| crystal | space group | functional | calculated VBM–CBM gap [eV] |
|---|---|---|---|
| Y<sub>3</sub>ThN<sub>4</sub> | Pm-3m, No. 221 | r²SCAN | 0.00 |